rhombohedral lithium bismuthate (LiBiO$_3$) in R-3c, #167, (11-20) face, 5.5 Å film
functional: LDA
remark: doubtful: it includes the strain energy of another functional's geometry
surface energy: 1.21 J/m^2

orthorhombic PdPtSn$_8$(100) in C222, #21, 6.4 Å film
functional: PET-OMat-S (machine-learned potential)
surface energy: 0.39 J/m^2

rhombohedral Mg$_2$AsI(11-20) in R3m, #160, 6.6 Å film
functional: LDA
remark: doubtful: it includes the strain energy of another functional's geometry
surface energy: 0.41 J/m^2

cubic magnesium germanide(111), 7.4 Å film
functional: rSCAN
surface energy: 0.63 J/m^2

orthorhombic calcium diantimonide (CaSb$_2$) in Cmcm, #63, (100) face, 4.6 Å film
functional: SevenNet-l3i5 (machine-learned potential)
surface energy: 0.41 J/m^2

Na2ZnSnO4 in C2/m, (010) surface, 7.9 Å film
functional: SevenNet-0 (machine-learned potential)
surface energy: 1.12 J/m^2

orthorhombic HfVO$_4$(010) in Cmmm, #65, 13.3 Å film
functional: revPBE
remark: doubtful: it includes the strain energy of another functional's geometry
surface energy: 0.41 J/m^2

indium antimonide (InSb), (110) face, 13.7 Å film
functional: SevenNet-0 (machine-learned potential)
surface energy: 0.32 J/m^2

orthorhombic K$_3$Na$_2$Cl$_5$(010) in Immm, #71, 9.1 Å film
functional: MACE-MPA-0+D3(BJ) (machine-learned potential)
surface energy: 0.24 J/m^2

tungsten (W), (111) face, 10.9 Å film
functional: LDA (VWN)
remark: doubtful: it includes the strain energy of another functional's geometry
surface energy: 3.89 J/m^2
expt.: W (Im-3m): mean surface energy = 2.9 J/m² (crystal-vapor)

rhombohedral InAl$_2$BSb$_4$(11-20) in R3m, #160, 4.2 Å film
functional: r²SCAN
remark: doubtful: it includes the strain energy of another functional's geometry
surface energy: 0.36 J/m^2

monoclinic Mo$_4$Re(100) in C2/m, #12, 19.1 Å film
functional: GGA-PBEsol
surface energy: 3.31 J/m^2

cubic potassium thioantimonate (K$_3$SbS$_4$) in I-43m, #217, (001) face, 7.7 Å film
functional: GGA-PBEsol
surface energy: 0.25 J/m^2

Co2PBr in P-6m2, (11-20) surface, 6.5 Å film
functional: GGA-PBEsol
remark: doubtful: it includes the strain energy of another functional's geometry
surface energy: 1.17 J/m^2

TaAg in P4/nmm, (001) surface, 6.0 Å film
functional: r²SCAN
surface energy: 4.29 J/m^2

Ga3AlP2As2 in Cm, (010) surface, 5.9 Å film
functional: revPBE
remark: doubtful: it includes the strain energy of another functional's geometry
surface energy: 0.61 J/m^2

Ga5As4Sb in Imm2, (010) surface, 10.2 Å film
functional: GGA-PBEsol
surface energy: 0.66 J/m^2

L12 NbCo3 in Pm-3m, (111) surface, 10.3 Å film
functional: vdW-DF-cx
remark: doubtful: it includes the strain energy of another functional's geometry
surface energy: 3.29 J/m^2

hexagonal LiHg$_3$(0001) in P6$_3$/mmc, #194, 7.1 Å film
functional: optB86b-vdW
remark: doubtful: it includes the strain energy of another functional's geometry
surface energy: 0.49 J/m^2

cubic triiron silicide (Fe$_3$Si) in Fm-3m, #225, (110) face, 3.9 Å film
functional: GGA-PBEsol
surface energy: 2.56 J/m^2

monoclinic W$_2$MoGeSi$_5$(010) in Cm, #8, 6.8 Å film
functional: MACE-MPA-0 (machine-learned potential)
surface energy: 1.86 J/m^2

tetragonal LaOCl in P4/nmm, (100) surface, 6.1 Å film
functional: GGA-PBE
remark: doubtful: it includes the strain energy of another functional's geometry
surface energy: 0.79 J/m^2

ZrMoP2 in P-6m2, (11-20) surface, 9.9 Å film
functional: PET-OMAD-S (machine-learned potential)
surface energy: 2.19 J/m^2

orthorhombic FeNiF$_4$(010) in Cmmm, #65, 13.4 Å film
functional: PET-OMat-S (machine-learned potential)
surface energy: 0.59 J/m^2

titanium nitride (TiN), (001) face, 4.3 Å film
functional: PBE+rVV10L
remark: doubtful: it includes the strain energy of another functional's geometry
surface energy: 1.65 J/m^2

tetragonal In$_2$PAs(110) in I-42d, #122, 6.3 Å film
functional: PET-OMAD-S (machine-learned potential)
surface energy: 0.64 J/m^2

alpha-tungsten disilicide(110), 9.1 Å film
functional: GGA-PBE
surface energy: 2.25 J/m^2

NaLaS2 in I41/amd, (110) surface, 8.1 Å film
functional: GGA-PBEsol
surface energy: 0.80 J/m^2

orthorhombic Pt$_2$GeSi(100) in Pmn2$_1$, #31, 5.4 Å film
functional: GGA-PBE
remark: doubtful: it includes the strain energy of another functional's geometry
surface energy: 1.24 J/m^2

tetragonal HZO (HfZrO$_4$) in I-4m2, #119, (100) face, 4.0 Å film
functional: MACE-MPA-0 (machine-learned potential)
surface energy: 0.79 J/m^2

FeMoSi2 in P21, (100) surface, 9.3 Å film
functional: vdW-DF-cx
remark: doubtful: it includes the strain energy of another functional's geometry
surface energy: 3.12 J/m^2

MgInAlO4 in R3m, (11-20) surface, 4.9 Å film
functional: GGA-PBE
remark: doubtful: it includes the strain energy of another functional's geometry
surface energy: 1.20 J/m^2